According to r2SCAN, LaNiTeO6 (C2, no. 5) (remark: the magnetic order is undecided) has a highest magnetic moment on any atom of 0.85 μB, a spontaneous magnetization of 0.10 T and a FM stabilisation energy against the most favourable competing order of 0.0 meV per magnetic atom.
At the r2SCAN level, the (112) surface plane of TaFe2B2 (I4/mmm, no. 139) (remark: on (112), with the saddle 0.27 eV below the gas) shows an activation barrier E_a for dissociative adsorption of H2(g) calculated with the r2SCAN functional of 0 eV.
At the r2SCAN level, Cd2ZnS3 (Imm2, no. 44) shows a crystal density of 4.59 g/cc, a decomposition energy ΔE_d (compound minus competing phases) of 12 meV per atom and a cohesive energy of the solid of 2.93 eV atom⁻¹.
According to r2SCAN, Fe13Zn3 (Pm-3m, no. 221) has a bulk modulus B_0 of 164 GPa.
According to BEEF-vdW, on RPBE's structures, the (110) surface plane of SrAu11Ga (C2/m, no. 12) (slab: large) has a COOH adsorption energy (BEEF-vdW) of -1.03 eV, a HCOO adsorption energy (BEEF-vdW) of -1.53 eV and a ΔE(*COOH) − ΔE(*HCOO) from DFT with BEEF-vdW of 0.504 eV.
According to r2SCAN, the (0001) surface plane of Sc8C3N (R-3m, no. 166) has a surface energy γ of 1.31 J m-2.
According to r2SCAN, Ag2BeSnSe4 (I-4, no. 82) has a clamped-ion permittivity ε_∞ computed with the r2SCAN functional of 8.25.
At the r2SCAN, of the electrons alone, at long wavelengths level, BaGeTeO6 (P-6c2) shows a birefringence of 0.109 and a refr. index of 1.804.